{"compound": "LaOF", "space_group": "Pnma", "method": "r2SCAN shifted to the HSE06 gap", "static refractive index n(0)": 1.81, "clamped-ion dielectric permittivity ε(∞)": 3.29, "refractive index at 589 nm": 1.84, "optical anisotropy Δn in the long-wavelength limit": 0.029, "optical anisotropy Δn (589 nm)": 0.031, "Abbe number (νd)": 51}
{"compound": "Cs3SbS4·H2O", "space_group": "P21/c", "method": "r2SCAN+rVV10 shifted to the HSE06 gap", "static refractive index n(0)": 1.93, "clamped-ion dielectric permittivity ε(∞)": 3.72, "refractive index at 589 nm": 2.00, "optical anisotropy Δn in the long-wavelength limit": 0.021, "optical anisotropy Δn (589 nm)": 0.024, "Abbe number (νd)": 18}
{"compound": "Mn2CrO4", "space_group": "No. 15", "method": "r2SCAN+U shifted to the HSE06 gap", "static refractive index n(0)": 2.15, "clamped-ion dielectric permittivity ε(∞)": 4.62, "refractive index at 589 nm": 2.25, "optical anisotropy Δn in the long-wavelength limit": 0.162, "optical anisotropy Δn (589 nm)": 0.182, "direct absorption onset at α = 1 μm⁻¹ [eV]": 2.72}
{"compound": "RbHgAuSe2", "space_group": "No. 13", "method": "r2SCAN+rVV10 shifted to the HSE06 gap", "static refractive index n(0)": 2.48, "clamped-ion dielectric permittivity ε(∞)": 6.13, "refractive index at 589 nm": 2.74, "optical anisotropy Δn in the long-wavelength limit": 0.130, "optical anisotropy Δn (589 nm)": 0.246, "direct absorption onset at α = 1 μm⁻¹ [eV]": 2.57}
{"compound": "TlAsO3", "space_group": "R-3", "method": "r2SCAN+rVV10 shifted to the HSE06 gap", "static refractive index n(0)": 2.09, "clamped-ion dielectric permittivity ε(∞)": 4.35, "refractive index at 589 nm": 2.17, "optical anisotropy Δn in the long-wavelength limit": 0.014, "optical anisotropy Δn (589 nm)": 0.017, "Abbe number (νd)": 18}
{"compound": "CaSn(BO3)2", "space_group": "R-3", "lab value": "refractive index = 1.66 (nordenskiöldine, at 589 nm, along c), size of the birefringence = 0.118 (nordenskioldine)", "method": "r2SCAN shifted to the HSE06 gap", "static refractive index n(0)": 1.72, "clamped-ion dielectric permittivity ε(∞)": 2.97, "refractive index at 589 nm": 1.74, "optical anisotropy Δn in the long-wavelength limit": 0.074, "optical anisotropy Δn (589 nm)": 0.078, "Abbe number (νd)": 61}
{"compound": "La3Ti3O8Se2", "space_group": "P21/m", "method": "r2SCAN+U shifted to the HSE06 gap", "static refractive index n(0)": 2.34, "clamped-ion dielectric permittivity ε(∞)": 5.46, "refractive index at 589 nm": 2.63, "optical anisotropy Δn in the long-wavelength limit": 0.201, "optical anisotropy Δn (589 nm)": 0.625, "direct absorption onset at α = 1 μm⁻¹ [eV]": 1.86}
{"compound": "ZrO2 (zirconium(IV) oxide)", "space_group": "No. 125", "lab value": "ZrO2 (baddeleyite, P21/c): size of the birefringence = 0.07 (single crystal, at 589 nm); ZrO2 (phase not stated): refractive index = 2.19 (average index), electronic permittivity = 4.8 (refractive index squared)", "method": "r2SCAN shifted to the HSE06 gap", "static refractive index n(0)": 2.17, "clamped-ion dielectric permittivity ε(∞)": 4.71, "refractive index at 589 nm": 2.21, "optical anisotropy Δn in the long-wavelength limit": 0.038, "optical anisotropy Δn (589 nm)": 0.041, "Abbe number (νd)": 40}
{"compound": "YHBr2", "space_group": "No. 160", "method": "r2SCAN+rVV10 shifted to the HSE06 gap", "static refractive index n(0)": 2.08, "clamped-ion dielectric permittivity ε(∞)": 4.32, "refractive index at 589 nm": 2.14, "optical anisotropy Δn in the long-wavelength limit": 0.070, "optical anisotropy Δn (589 nm)": 0.084, "Abbe number (νd)": 24}
{"compound": "Tl2HfTe3O12", "space_group": "R-3m", "method": "r2SCAN shifted to the HSE06 gap", "static refractive index n(0)": 1.95, "clamped-ion dielectric permittivity ε(∞)": 3.79, "refractive index at 589 nm": 1.99, "optical anisotropy Δn in the long-wavelength limit": 0.036, "optical anisotropy Δn (589 nm)": 0.041, "Abbe number (νd)": 31}
{"compound": "K3In2RhO6", "space_group": "C2/m", "method": "r2SCAN shifted to the HSE06 gap", "static refractive index n(0)": 2.00, "clamped-ion dielectric permittivity ε(∞)": 4.00, "refractive index at 589 nm": 2.05, "optical anisotropy Δn in the long-wavelength limit": 0.144, "optical anisotropy Δn (589 nm)": 0.169, "Abbe number (νd)": 24}
{"compound": "CsScP2S7", "space_group": "No. 5", "method": "r2SCAN+rVV10 shifted to the HSE06 gap", "static refractive index n(0)": 2.19, "clamped-ion dielectric permittivity ε(∞)": 4.81, "refractive index at 589 nm": 2.29, "optical anisotropy Δn in the long-wavelength limit": 0.107, "optical anisotropy Δn (589 nm)": 0.140, "Abbe number (νd)": 16}
{"compound": "KTlSeO3", "space_group": "No. 164", "method": "r2SCAN shifted to the HSE06 gap", "static refractive index n(0)": 1.89, "clamped-ion dielectric permittivity ε(∞)": 3.56, "refractive index at 589 nm": 1.94, "optical anisotropy Δn in the long-wavelength limit": 0.019, "optical anisotropy Δn (589 nm)": 0.009, "Abbe number (νd)": 25}
{"compound": "MoP2O7", "space_group": "No. 4", "method": "r2SCAN+U shifted to the HSE06 gap", "static refractive index n(0)": 1.79, "clamped-ion dielectric permittivity ε(∞)": 3.20, "refractive index at 589 nm": 2.03, "optical anisotropy Δn in the long-wavelength limit": 0.119, "optical anisotropy Δn (589 nm)": 0.389, "direct absorption onset at α = 1 μm⁻¹ [eV]": 2.13}
{"compound": "CsRb2OCl", "space_group": "No. 38", "method": "r2SCAN+rVV10 shifted to the HSE06 gap", "static refractive index n(0)": 1.68, "clamped-ion dielectric permittivity ε(∞)": 2.81, "refractive index at 589 nm": 1.76, "optical anisotropy Δn in the long-wavelength limit": 0.057, "optical anisotropy Δn (589 nm)": 0.047, "direct absorption onset at α = 1 μm⁻¹ [eV]": 2.08}
{"compound": "Ag3(SO4)Cl", "space_group": "No. 215", "method": "r2SCAN shifted to the HSE06 gap", "static refractive index n(0)": 1.87, "clamped-ion dielectric permittivity ε(∞)": 3.50, "refractive index at 589 nm": 1.90, "Abbe number (νd)": 37, "direct absorption onset at α = 1 μm⁻¹ [eV]": 4.54, "computed optical absorption onset relative to Eg [eV]": 1.70}
{"compound": "K3Na3MnBr8", "space_group": "No. 166", "method": "r2SCAN+U+rVV10 shifted to the HSE06 gap", "static refractive index n(0)": 1.67, "clamped-ion dielectric permittivity ε(∞)": 2.80, "refractive index at 589 nm": 1.70, "optical anisotropy Δn in the long-wavelength limit": 0.004, "optical anisotropy Δn (589 nm)": 0.004, "Abbe number (νd)": 35}
{"compound": "La2Te4O11", "space_group": "No. 15", "method": "r2SCAN shifted to the HSE06 gap", "static refractive index n(0)": 2.05, "clamped-ion dielectric permittivity ε(∞)": 4.19, "refractive index at 589 nm": 2.10, "optical anisotropy Δn in the long-wavelength limit": 0.210, "optical anisotropy Δn (589 nm)": 0.235, "Abbe number (νd)": 27}
{"compound": "ThP2O6F2", "space_group": "No. 164", "method": "r2SCAN+rVV10 shifted to the HSE06 gap", "static refractive index n(0)": 1.62, "clamped-ion dielectric permittivity ε(∞)": 2.64, "refractive index at 589 nm": 1.64, "optical anisotropy Δn in the long-wavelength limit": 0.069, "optical anisotropy Δn (589 nm)": 0.074, "Abbe number (νd)": 66}
{"compound": "Cs2HgBr3Cl", "space_group": "No. 71", "method": "r2SCAN+rVV10 shifted to the HSE06 gap", "static refractive index n(0)": 1.88, "clamped-ion dielectric permittivity ε(∞)": 3.53, "refractive index at 589 nm": 1.97, "optical anisotropy Δn in the long-wavelength limit": 0.064, "optical anisotropy Δn (589 nm)": 0.088, "direct absorption onset at α = 1 μm⁻¹ [eV]": 3.14}
{"compound": "Ce(IO3)4", "space_group": "No. 86", "method": "r2SCAN+rVV10 shifted to the HSE06 gap", "static refractive index n(0)": 2.13, "clamped-ion dielectric permittivity ε(∞)": 4.53, "refractive index at 589 nm": 2.23, "optical anisotropy Δn in the long-wavelength limit": 0.099, "optical anisotropy Δn (589 nm)": 0.125, "Abbe number (νd)": 13}
{"compound": "RbZn4AsP2", "space_group": "No. 123", "method": "r2SCAN shifted to the HSE06 gap", "static refractive index n(0)": 3.04, "clamped-ion dielectric permittivity ε(∞)": 9.23, "refractive index at 589 nm": 3.46, "optical anisotropy Δn in the long-wavelength limit": 0.097, "optical anisotropy Δn (589 nm)": 0.141, "direct absorption onset at α = 1 μm⁻¹ [eV]": 2.21}
{"compound": "Hg3RuO2F6", "space_group": "No. 164", "method": "r2SCAN+rVV10 shifted to the HSE06 gap", "static refractive index n(0)": 1.80, "clamped-ion dielectric permittivity ε(∞)": 3.26, "refractive index at 589 nm": 1.85, "optical anisotropy Δn in the long-wavelength limit": 0.145, "optical anisotropy Δn (589 nm)": 0.163, "direct absorption onset at α = 1 μm⁻¹ [eV]": 2.48}
{"compound": "CaNiUS3", "space_group": "No. 63", "method": "r2SCAN shifted to the HSE06 gap", "static refractive index n(0)": 3.19, "clamped-ion dielectric permittivity ε(∞)": 10.2, "refractive index at 589 nm": 3.10, "optical anisotropy Δn in the long-wavelength limit": 0.485, "optical anisotropy Δn (589 nm)": 0.592, "direct absorption onset at α = 1 μm⁻¹ [eV]": 1.15}
{"compound": "β-zirconium nitride bromide", "method": "r2SCAN+rVV10 shifted to the HSE06 gap", "static refractive index n(0)": 2.39, "clamped-ion dielectric permittivity ε(∞)": 5.73, "refractive index at 589 nm": 2.49, "optical anisotropy Δn in the long-wavelength limit": 0.056, "optical anisotropy Δn (589 nm)": 0.078, "direct absorption onset at α = 1 μm⁻¹ [eV]": 3.58}
{"compound": "NiGaBO4", "space_group": "No. 63", "method": "r2SCAN+U shifted to the HSE06 gap", "static refractive index n(0)": 1.87, "clamped-ion dielectric permittivity ε(∞)": 3.50, "refractive index at 589 nm": 1.90, "optical anisotropy Δn in the long-wavelength limit": 0.038, "optical anisotropy Δn (589 nm)": 0.035, "Abbe number (νd)": 49}
{"compound": "PuHI2", "space_group": "R3m", "method": "r2SCAN+rVV10 shifted to the HSE06 gap", "static refractive index n(0)": 2.19, "clamped-ion dielectric permittivity ε(∞)": 4.78, "refractive index at 589 nm": 2.27, "optical anisotropy Δn in the long-wavelength limit": 0.044, "optical anisotropy Δn (589 nm)": 0.088, "Abbe number (νd)": 16}
{"compound": "SrYSe2F", "space_group": "No. 129", "method": "r2SCAN shifted to the HSE06 gap", "static refractive index n(0)": 2.32, "clamped-ion dielectric permittivity ε(∞)": 5.37, "refractive index at 589 nm": 2.43, "optical anisotropy Δn in the long-wavelength limit": 0.099, "optical anisotropy Δn (589 nm)": 0.169, "direct absorption onset at α = 1 μm⁻¹ [eV]": 0.88}
{"compound": "SnPO4", "space_group": "No. 14", "method": "r2SCAN shifted to the HSE06 gap", "static refractive index n(0)": 1.78, "clamped-ion dielectric permittivity ε(∞)": 3.17, "refractive index at 589 nm": 1.81, "optical anisotropy Δn in the long-wavelength limit": 0.034, "optical anisotropy Δn (589 nm)": 0.039, "Abbe number (νd)": 37}
{"compound": "C10H12ClNO3S", "space_group": "P-1", "method": "r2SCAN+rVV10 shifted to the HSE06 gap", "static refractive index n(0)": 1.70, "clamped-ion dielectric permittivity ε(∞)": 2.90, "refractive index at 589 nm": 1.74, "optical anisotropy Δn in the long-wavelength limit": 0.252, "optical anisotropy Δn (589 nm)": 0.279, "Abbe number (νd)": 30}
{"compound": "Tl3CuMn2Cl8", "space_group": "No. 164", "method": "r2SCAN+U+rVV10 shifted to the HSE06 gap", "static refractive index n(0)": 1.91, "clamped-ion dielectric permittivity ε(∞)": 3.64, "refractive index at 589 nm": 1.96, "optical anisotropy Δn in the long-wavelength limit": 0.092, "optical anisotropy Δn (589 nm)": 0.103, "Abbe number (νd)": 26}
{"compound": "C5H9NO", "space_group": "P21/c", "method": "r2SCAN+rVV10 shifted to the HSE06 gap", "static refractive index n(0)": 1.63, "clamped-ion dielectric permittivity ε(∞)": 2.65, "refractive index at 589 nm": 1.64, "optical anisotropy Δn in the long-wavelength limit": 0.169, "optical anisotropy Δn (589 nm)": 0.183, "Abbe number (νd)": 55}